First-principles data

Task: estimate the PBEsol with a finer k-mesh on r2SCAN+rVV10 geometries result for a shorted capacitor of wurtzite Al0.67Sc0.33N (0001) between Ta-ended TaN(111) electrodes (8 cation planes thick, ordered alloy with zigzag chains of the rarer cation, rock-salt TaN strained to fit the film, abrupt single-domain model, polarized from bottom to top, with one N moved from the film's outermost layer into the electrode at the top interface, one per 55 Å², neutral cell) (remark: not checked against measurements; the electrode is strained by up to 5.4%; an electrode reconstructed; the defect may be spread over several sites).
Answer: energy to remove that N from the film and insert it into the electrode 1.62 eV

Task: estimate the r2SCAN result for the P-4m2 phase of InAlP2 with germanium substituted for 3.12% of its indium atoms (3.4×10²⁰ dopants per cm³) (ordered-alloy model without spin-orbit coupling, periodic arrangement of neutral dopant atoms, undoped bulk r2SCAN cell dimensions) (remark: not checked against measurements).
Answer: Ge character of the CBM 3.4 % and CBM spin splitting (minority − majority) 0.012 eV

Q: What does LDA give for polar orthorhombic (Pca21) Hf0.5Zr0.5O2 with Sr on 3.12% of the cation sites and W on 3.12% of the cation sites (stress-free, one quasi-random Hf15Zr15SrWO64 cell)?
A: The mean strain-clamped static permittivity, electronic plus ionic is 23.7, the ε_11^S (static, a = long axis) is 21.0, the strain-clamped static dielectric constant ε_bb is 26.0 and the ε_cc(0) at fixed strain, c being the polar axis is 24.2.

Task: estimate the HSEsol result for the Ge(Al)-Mg(Al) associate in w-aluminum nitride (lowest-energy configuration for each charge state) (remark: not checked against measurements).
Answer: relaxation volume ΔV_rel of the +1 charge state, Fermi energy at the valence band edge 5.5 Å³, charge-state +1 relaxation volume, Fermi level pinned to the conduction band edge 12.3 Å³, rate of change of the formation energy with equibiaxial tensile strain in (001), charge +1, Fermi level at the top of the valence band -52 meV/%, rate of change of the formation energy with uniaxial-stress tensile strain along [100], q = +1, Fermi energy at the valence band edge, lowest value over orientations -20 meV/% and max ∂E_form/∂ε for [100] uniaxial stress, tension positive, maximum taken over orientations, charge state q = +1, ε_F = VBM -18 meV/%

Q: What does rev-vdW-DF2 give for Pt atom adsorbed on the surface of a freestanding 1T-PtS2 monolayer?
A: The charge state with the lowest formation energy at midgap E_F is 0.00 e.

Task: estimate the LDA result for yttrium-doped wurtzite ZnO (12.5% of the cation sites) with 6.25% compensating cation vacancies (zero pressure, single Zn39Y6O48 SQS realization, lowest switching path found with all atoms free to move independently, 48 f.u.) (remark: not checked against measurements).
Answer: transition-state energy for polarization switching, relative to the initial polar state 62.2 meV per formula unit

Task: estimate the HSE06 result for the point defect Mn(Si) in 4H-silicon carbide (quasicubic silicon position in the 4H lattice, net charge -1, spin magnetic moment 4 μ_B) (remark: its small supercell probably lowers the symmetry; rough, as its electronic state depends on the k-points).
Answer: nearest-neighbor Mn–C distance 2.01 angstrom, Mn–C stretching force constant for the nearest C atom 7.1 eV/Å², interatomic distance r(Mn–C) to the 2nd through 3rd closest C atoms 2.01 angstrom, Mn–C stretching force constant for the 2nd to 3rd nearest C atoms 8.5 eV/Å², separation between manganese and its 4th closest neighboring carbon atom 2.03 angstrom and Mn–C stretching force constant for the 4th nearest C atom 8.3 eV/Å²

Task: estimate the optB88-vdW//rev-vdW-DF2 result for the reaction Al(CH3)3* → Al(CH3)2* + CH3* on Al-terminated θ-CuAl2(001) precovered with 3.8 (Cp) per nm² (in-plane cell area 1.83 nm²) (remark: the same calculation in rev-vdW-DF2 missed its lab check on clean surfaces' barriers; the surface itself rearranges; the barrier may be far too high, as the path may not begin at the reactant's lowest pose; the layer rearranges into a higher form than its reference, and a lower one may exist; the search may have missed a lower arrangement of the layer).
Answer: reaction barrier measured from the adsorbed reactant 1.66 eV

Q: What does r2SCAN+rVV10 give for one H2 molecule in amorphous Na2Si2O5 (at one cell's bottleneck, in a ring of 2 Na, 3 Si and 5 O atoms, centred 2 Å from the nearest atom of the undisturbed glass, closest contact H to O 2.15 Å, at the transition state) (remark: a learned potential made the glass; a lower path may be missing)?
A: The harmonic vibrational frequency of the guest's highest mode with the glass atoms frozen is 4380 1/cm, the 2nd highest harmonic eigenfrequency of the guest with the glass immobilised is 820 1/cm, the harmonic vibrational frequency of the guest's 3rd highest mode with the glass atoms frozen is 750 1/cm, the rigid-host harmonic frequency ω of guest mode 4 (in descending order of frequency) is 690 1/cm and the rigid-host harmonic frequency ω of guest mode 5 (in descending order of frequency) is 480 1/cm.

Q: What does r2SCAN+rVV10//rev-vdW-DF2 give for RuCl4* on Al/Ru-terminated RuAl(110) (remark: the same calculation in rev-vdW-DF2 missed its lab check on binding energies; may be bound too weakly, as this method favours another spin; the slab's lower magnetic state isn't used)?
A: The harmonic ΔG_ads at 200 °C, 10 Pa is -4.85 eV, the harmonic ΔG_ads at 300 °C, 10 Pa is -4.56 eV and the harmonic ΔG_ads at 400 °C, 10 Pa is -4.27 eV.

Q: What does PBEsol on r2SCAN geometries give for vacancy-assisted Pt migration in cubic RhAl (rhodium aluminide) (Pm-3m, cubic) (substitutional on the Al site, paired with V_Al) (remark: not checked against measurements)?
A: The solute–vacancy binding enthalpy at 0 K (positive when the pair is bound) is -0.12 eV.

Task: estimate the LAK on r2SCAN geometries result for an O atom (bonded to 1 In, 1 Ga and 1 Zn; 2.81 Å from the defect) at an O vacancy holding one H (charge +1; as H on metal; the missing O was bonded to 2 Ga and 1 Zn; nearest metals Ga at 1.6 Å, Zn at 2.6 Å, Ga at 2.7 Å, Ga at 2.9 Å and Ga at 3.1 Å) in a-In–Ga–Zn–O with cation ratio In:Ga:Zn = 1:2:1 (remark: such values missed their lab check; a learned potential made the glass).
Answer: oxygen-17 quadrupolar coupling C_Q 4.70 MHz

Task: estimate the G₀W₀@r2SCAN + r2SCAN+rVV10 relaxation energies result for the point defect Ta(Mg) in cubic Cd1 Mg3 Te4 (P-43m, cubic) (chemically ordered alloy) (remark: spin-orbit coupling matters here, and is left out; less sure for a partly filled d or f shell; an unsure finite-size correction; the host's gap may be too narrow; not converged with the cell's size; not checked against measurements).
Answer: (3+/2+) charge transition level above the VBM 0.67 eV

Q: What does r2SCAN+rVV10 give for a neutral S atom on Si's site in (001)-oriented silicon strained −3.0% in plane, with its 2×1 surface capped by hydrogen (in-plane supercell area of 2.22 nm²) (remark: a carrier lies partly on the slab's underside)?
A: The Hirshfeld charge of the S atom (in the fourth atomic layer (under a dimer row)) is 0.05 e, the Hirshfeld charge of the S atom (in the sixth atomic layer) is 0.04 e and the Hirshfeld charge of the S atom (in the ninth atomic layer) is 0.04 e.

Q: What does LAK ΔSCF on r2SCAN geometries give for an In atom (neighbours O at 2.14, 2.18, 2.18, 2.19 and 2.25 Å; H at 1.95 Å; nearest metal Zn at 3.06 Å; 1.95 Å from the defect) at an O vacancy holding one H (charge +1; as H on metal; the missing O was bonded to 3 In and 1 Zn; nearest metals In at 2.0 Å, In at 2.1 Å, Zn at 2.5 Å, In at 2.6 Å and Zn at 3.2 Å) in a-In–Ga–Zn–O with cation ratio In:Ga:Zn = 2:1:3 (remark: not checked against measurements; a learned potential made the glass; without the cell's charged background, about 0.2 eV higher per unit of positive charge)?
A: The In 3d core-level shift (CLS) from the mean In binding energy in the pristine film is 0.10 eV.

Task: estimate the HISS result for Si on Hf's site next to a vacancy of O in monoclinic HfO2 (P21/c) (on the O site with 3 Hf neighbours at a mean 2.08 Å, net spin 0 μB at charge +2 and 1 μB at charge +1) (remark: one charge is never the lowest (negative U); such values missed their lab check).
Answer: structural relaxation energy of the q = +2 state from the atomic positions of the q = +1 state 1.54 eV, Huang–Rhys factor for lattice relaxation after the charge-state change +1 → +2, evaluated in charge state +2 62, effective vibrational quantum ħΩ at charge +2 along the generalized coordinate Q between charge states +2 and +1 22 meV, structural relaxation energy of the q = +1 state from the atomic positions of the q = +2 state 1.40 eV, Huang–Rhys factor for lattice relaxation after the charge-state change +2 → +1, evaluated in charge state +1 55 and effective vibrational quantum ħΩ at charge +1 along the generalized coordinate Q between charge states +2 and +1 22 meV

Q: What does HSE06 on r2SCAN geometries give for a Ga atom (bonded to 4 O; 3.97 Å from the defect) at an O vacancy holding two H (charge 0; as two H on metals; the missing O was bonded to 2 Ga and 1 Zn; nearest metals Ga at 1.7 Å, Ga at 2.9 Å, Ga at 3.1 Å, Zn at 3.6 Å and Ga at 3.7 Å) in Ga-Zn-O in the amorphous phase (Ga:Zn at. ratio 1:1) (remark: such values missed their lab check; a learned potential made the glass; includes a lasting rearrangement of the glass)?
A: The gallium-71 quadrupolar coupling C_Q is -12.1 MHz.

Task: estimate the r2SCAN on HSE06 geometries result for the Al(Ga)-Mg(Ga) associate in β-gallia (C2/m, monoclinic) (charge +1, spin 1, on the Ga site with 6 O at a mean 2.00 Å and the Ga site with 6 O at a mean 2.00 Å, about C1 symmetry, nucleus: Ga with 4 O at 1.81 to 1.92 Å, 1.92 Å from the atom with the most spin).
Answer: nuclear quadrupole coupling constant (NQCC) of gallium-69 29.6 MHz and local spin population from Voronoi analysis -0.006 electrons

Task: estimate the RPBE//rev-vdW-DF2 result for the reaction Si3H8* → SiH3SiH2* + SiH3* on Ru/Si-terminated CsCl-type RuSi(110) precovered with 2.1 tmm per nm² (0.97 nm² cell, tmm: trimethylenemethane) (remark: a bond is so stretched that an adsorbate may be little more than its pieces; the barrier may be far too high, as the path may not begin at the reactant's lowest pose; the layer rearranges into a higher form than its reference, and a lower one may exist).
Answer: activation barrier for the back reaction starting from separately adsorbed products 2.33 eV

Task: estimate the r2SCAN result for heavily doped InP (F-43m) with 1.56% substitution of In by Hg ([Hg] = 3.1×10²⁰ cm⁻³) (neutral dopant repeated periodically, cell clamped at the dopant-free r2SCAN+rVV10 lattice, SO coupling ignored) (remark: not checked against measurements).
Answer: depth of the Fermi level below the VBM (pristine host, same hole density, compensating jellium) 0.112 eV

Q: What does r2SCAN give for the S(As)-Va(As) associate in ZB gallium(III) arsenide (spin magnetic moments of 0 and 1 μB in charge states 0 and -1, respectively) (remark: the same atoms are lower as another defect; it has rearranged away from the named sites; one vibration describes it poorly; such barriers missed their lab check, and real ones can be far lower)?
A: The ΔE_b for electron capture, q = 0 (classical, from potential energy curves along the configuration coordinate) is 0.11 eV.

Task: estimate the PBE0-D3(BJ)//ωB97X-D3(BJ) result for the gas-phase dissociative ionization e⁻ + SbH2(NEt2) → SbH(NEt2)⁺ + H + 2 e⁻ (remark: not checked against measurements).
Answer: thermochemical threshold E_th(0 K) 9.09 eV

Task: estimate the rev-vdW-DF2 result for SiHCl2 adsorbed on Si-terminated Mo3Si(110) precovered with 17.7 Mo per nm² (in-plane cell area 1.35 nm²) (remark: this method missed its lab check on clean surfaces; an adsorbed state may be short-lived).
Answer: ΔE_f (vs. HCl(g), SiH4(g), H2(g)) -4.25 eV and ΔΔE_ads vs. clean surface (positive = weaker binding) -1.39 eV

Q: What does DD-r2SCAN give for Ge on Zn's site in zinc-blende ZnS (F-43m) (net spin 1 μB at charge +1 and 0 μB at charge 0)?
A: The configuration coordinate displacement ΔQ for the +1/0 transition is 2.27 amu^½ Å and the maximum displacement of any atom between the q = +1 and q = 0 geometries is 0.17 angstrom.